Calculated properties

| formula | symmetry | system | functional | result |
|---|---|---|---|---|
| chalcopyrite AlAgSe₂ | #122 | substitutional vanadium on the silver site, 10% V substitution | PBEsol+DMFT | maximum PM-phase persistent d-shell moment 3.814 μB; largest instantaneous d-shell magnetic moment 3.871 μB |
| NiCo₂Rh (110) surface | #99 | thickness t = 3.6 Å | PBEsol+DMFT | maximum PM-phase persistent d-shell moment 1.588 μB; largest instantaneous d-shell magnetic moment 1.870 μB; quasiparticle mass renormalization 4.914 |
| Y2CoZn | P4/mmm | - | PBEsol+DMFT | maximum PM-phase persistent d-shell moment 0.614 μB; largest instantaneous d-shell magnetic moment 1.565 μB |
| Cr₂MnS₄ | #2 | point defect Mnᵢ×, periodic cell with 28 atoms | PBEsol+DMFT | maximum PM-phase persistent d-shell moment 4.443 μB; largest instantaneous d-shell magnetic moment 4.511 μB |